compound; space group; system; functional; remark; result
rock-salt SrS; Fm-3m; interstitial Sr; r²SCAN+rVV10 with HSE06 band edges; further charges may be stable; "number of unpaired electrons per defect of charge +2 0.00; number of unpaired electrons per defect of charge +1 1"
ordered SrSe0.75S0.25; #123; substitutional Br on the Se site, site 1c at 0.5 0.5 0, in the growth that favours it most; r²SCAN+rVV10 with HSE06 band edges; -; ΔH_f (E_F = E_VBM + E_g/2) -1.42 eV
TbMn6Sn6; #191; (10-10) surface, terminated by 2 Sn over 4 Mn; DFT-r2SCAN; -; work function φ 4.41 eV
ordered Cd0.5Zn0.5Se; #62; (0 1 5) surface, terminated by CdSe over Se, from the bulk band edges; r²SCAN+rVV10; -; EA 4.30 eV
Ga2GeS; #122; (1 0 1) surface, terminated by half a layer of Ga over Ge, Ga and Ge and, on the other side, terminated by half a layer of Ga over S, Ga and S; DFT-r2SCAN; -; "γ_avg 0.78 J/m^2; mean tensile surface stress averaged over in-plane directions 1.0 N/m"
Gd2Mo2O7; #88; (1 0 0) surface, terminated by half a layer of O over half a layer of GdMo, half a layer of O and GdMoO3; r²SCAN+U; -; calculated surface band gap 0.81 eV
4H-ZnS; P63mc; S vacancy, site 2b at 1/3 2/3 0.44, in the growth that favours it most; r²SCAN with HSE06 band edges; -; ΔH_f (E_F = E_VBM + E_g/2) 2.07 eV
Ag3NbSe2S2; #35; (1 1 1) surface, terminated by AgSe (out of Ag2Se) over AgNbSeS, from the bulk band edges; DFT-HSE06; -; IP 5.29 eV